First-principles data

| Compound | System | Theory | Remark | Result |
|---|---|---|---|---|
| clean Mo(110) | reaction Mo(NtBu)2(NMe2)2 → Mo(NtBu)(NMe2)2* + NtBu* (Mo(NtBu)2(NMe2)2 = bis(tert-butylimido)bis(dimethylamido)molybdenum) at a full inhibitor layer of acetic acid (bound by AcOH → C2H3O* + O* + ½ H2; 3.9 per nm²), 1.54 nm² supercell, gas pressure 10 Pa | transition-state theory on r2SCAN+rVV10 | not checked against measurements; an unconfirmed saddle; the inhibitors move aside, over an unknown barrier; with estimated vibrations | activation energy for reaction out of the adsorbed state from the Arrhenius equation at 250 °C 1.36 eV; base-10 logarithm of the Arrhenius A factor for reaction from the adsorbed precursor state in s⁻¹ at 250 °C 9.5; log k (base 10, k in s⁻¹) for the surface reaction from the adsorbed state at 250 °C -3.6; log10 kr (reverse reaction, kr in s⁻¹) at 250 °C -0.6; log10 of the one-way (forward) rate per site in s⁻¹ at 250 °C, with no reverse reaction -10.5 |
| bare TiN(100) | reaction [C2H3O2]* + Mo(PhEt)2 → [C2H3O2]Mo(PhEt)* + PhEt (Mo(PhEt)2 = bis(ethylbenzene)molybdenum) at a full inhibitor layer of acetic acid (bound by AcOH → C2H3O2* + ½ H2; 5.6 per nm²), 1.78 nm² cell, gas at 10 Pa | transition-state theory on optB88-vdW//r2SCAN+rVV10 | not checked against measurements; a spectator ligand has slipped on or left its metal; an unconfirmed saddle; with estimated vibrations | activation energy for reaction out of the adsorbed state from the Arrhenius equation at 250 °C 3.47 eV; log k (base 10, k in s⁻¹) for the surface reaction from the adsorbed state at 250 °C -20.6; log10 kr (reverse reaction, kr in s⁻¹) at 250 °C -1.8; log10 of the probability of reaction per gas-surface collision at 250 °C -33.0 |
| amorphous SiO2 with 4.1 OH per nm² | reaction O-H* + Ru(tmm)(CO)3 → O-Ru(CO)3(tmm·H)* (Ru(tmm)(CO)3 = tricarbonyl(trimethylenemethane)ruthenium) at a full inhibitor layer of pivalic acid (bound by tBuCOOH + OH* → C5H9O2* + H2O; 2.8 per nm²), less one molecule per cell,, 1.45 nm² cell, gas at 10 Pa | transition-state theory on optB88-vdW//r2SCAN+rVV10 | not checked against measurements; an unconfirmed saddle; one patch of a glass that a learned potential made; the slab has a lower form; with estimated vibrations | activation energy for reaction out of the adsorbed state from the Arrhenius equation at 250 °C 1.54 eV; log k (base 10, k in s⁻¹) for the surface reaction from the adsorbed state at 250 °C -2.0; log10 kr (reverse reaction, kr in s⁻¹) at 250 °C 1.1; log10 of the one-way (forward) rate per site in s⁻¹ at 250 °C, with no reverse reaction -7.2 |
| a-HfO2 (6.7 OH/nm²) | reaction O-H* + HfCp(NMe2)3 → O-Hf(C5H5)(NMe2)2* + HNMe2 (HfCp(NMe2)3 = (cyclopentadienyl)tris(dimethylamido)hafnium) at a full inhibitor layer of butanoic acid (bound by nPrCOOH + OH* → C4H7O2* + H2O; 5.0 per nm²), less one molecule per cell,, 1.19 nm² supercell, gas pressure 10 Pa | transition-state theory on r2SCAN+rVV10 | not checked against measurements; a surface atom is drawn up, over an unknown barrier; an unconfirmed saddle; one patch of a glass that a learned potential made; with estimated vibrations | activation energy for reaction out of the adsorbed state from the Arrhenius equation at 250 °C 1.83 eV; base-10 logarithm of the Arrhenius A factor for reaction from the adsorbed precursor state in s⁻¹ at 250 °C 10.6; log k (base 10, k in s⁻¹) for the surface reaction from the adsorbed state at 250 °C -7.1; log10 kr (reverse reaction, kr in s⁻¹) at 250 °C 8.0; log10 of the probability of reaction per gas-surface collision at 250 °C -17.9 |
| a-Al2O3 (7.2 OH/nm²) | reaction O-H* + MoOCl4 → O-MoOCl3* + HCl at a full inhibitor layer of (dimethylamino)trimethylsilane (bound by SiMe3(NMe2) + H* → SiC3H9* + C2H7N; 2.7 per nm²), less one molecule per cell,, 1.11 nm² supercell, gas pressure 10 Pa | transition-state theory on rev-vdW-DF2//r2SCAN+rVV10 | not checked against measurements; one patch of a glass that a learned potential made; the slab has a lower form; with estimated vibrations | activation energy for reaction out of the adsorbed state from the Arrhenius equation at 400 °C 0.07 eV; log k (base 10, k in s⁻¹) for the surface reaction from the adsorbed state at 400 °C 11.6; log10 kr (reverse reaction, kr in s⁻¹) at 400 °C 6.7; log10 of the probability of reaction per gas-surface collision at 400 °C -0.6 |
| clean Cu(111) | reaction [C2H3O2]* + HfCp2Cl2 → Cl* + [C2H3O2]Hf(C5H5)2Cl* (HfCp2Cl2 = dichlorobis(cyclopentadienyl)hafnium) at a full inhibitor layer of acetic acid (bound by AcOH → C2H3O2* + ½ H2; 6.7 per nm²), less one molecule per cell,, 1.48 nm² supercell, gas pressure 10 Pa | transition-state theory on r2SCAN+rVV10 | not checked against measurements; with estimated vibrations | activation energy for reaction out of the adsorbed state from the Arrhenius equation at 250 °C 1.11 eV; base-10 logarithm of the Arrhenius A factor for reaction from the adsorbed precursor state in s⁻¹ at 250 °C 12.6; log k (base 10, k in s⁻¹) for the surface reaction from the adsorbed state at 250 °C 1.9; log10 kr (reverse reaction, kr in s⁻¹) at 250 °C -3.4; log10 of the probability of reaction per gas-surface collision at 250 °C -10.2 |
| amorphous Si2N2O surface model with NH2, OH and NH groups at respective areal densities of 1.7, 3.4 and 3.4 nm⁻² | reaction N-H* + GeCl4 → N-GeCl3* + HCl, 1.18 nm² supercell, gas pressure 10 Pa | transition-state theory on HSE06-D3(BJ)//r2SCAN+rVV10 | r2SCAN+rVV10 missed its lab check on sticking probabilities; includes a surface proton's move; its edge-sharing tetrahedra may be unusually reactive; one patch of a glass that a learned potential made; the slab has a lower form | activation energy for reaction out of the adsorbed state from the Arrhenius equation at 250 °C 0.66 eV; log k (base 10, k in s⁻¹) for the surface reaction from the adsorbed state at 250 °C 6.3 |
| amorphous Si3N4 with 4.3 NH2 and 4.3 NH per nm² | reaction N-H* + HfCl4 → N-HfCl3* + HCl at a full inhibitor layer of dichlorodimethylsilane (bound by SiMe2Cl2 + H* → SiC2H6Cl* + HCl; 2.6 per nm²), less one molecule per cell,, 1.16 nm² cell, gas at 10 Pa | transition-state theory on HSE06-D3(BJ)//r2SCAN+rVV10 | not checked against measurements; from a constrained structure, not a true saddle; its edge-sharing tetrahedra may be unusually reactive; one patch of a glass that a learned potential made; the products lie above the transition state; the slab has a lower form; with estimated vibrations | activation energy for reaction out of the adsorbed state from the Arrhenius equation at 250 °C 1.16 eV; log k (base 10, k in s⁻¹) for the surface reaction from the adsorbed state at 250 °C 1.9; log10 of the probability of reaction per gas-surface collision at 250 °C 0.0 |